DFT results

Compound & Case & Theory & Remark & Result \\
\hline
BCC Mo(110)/FCC Cu(111) contact with 7.8 × 10¹⁴ atoms/cm² of interfacial chlorine & listed bottom to top, common cell with 11:14 surface unit cells, peak strain 1.7%, successive crystals' close-packed directions rotated 4° & r2SCAN & this method missed its lab check; an idealized interface & W$_{sep}$ at the weakest cut 1.10 J m⁻² \\
symmetric Σ13 (320) [001] tilt boundary in BCC niobium & - & RPBE & not checked against measurements & work of separation (W$_{sep}$) 3.21 J m⁻² \\
(411) twin boundary in θ-CuAl2 & - & RPBE & not checked against measurements & work of separation (W$_{sep}$) 1.81 J m⁻² \\
Σ3 [1$\bar{1}$0] (55$\bar{1}$)/(117) asymmetric tilt boundary in CsCl-type NiAl & - & RPBE & not checked against measurements; a lower structure may exist & work of separation (W$_{sep}$) 2.99 J m⁻² \\
Σ9(5 5 11)/(1 1 13)[1$\bar{1}$0] asymmetric tilt grain boundary of fcc copper & - & r2SCAN & not checked against measurements; may depend on the cell's size & work of separation (W$_{sep}$) 3.00 J m⁻² \\
the Σ51 (551)[1-10] symmetric tilt grain boundary in fluorite NiSi2 & - & PBEsol & not checked against measurements & work of separation (W$_{sep}$) 1.98 J m⁻² \\
Σ5 (210)[001] symmetric tilt grain boundary in rock-salt TiN & - & RPBE & not checked against measurements & work of separation (W$_{sep}$) 2.04 J m⁻² \\
m-HfO$_2$ (031) twin boundary & - & HSE06 & not checked against measurements; the cut leaves faces that lie above the crystal's plain ones & work of separation (W$_{sep}$) 2.29 J m⁻² \\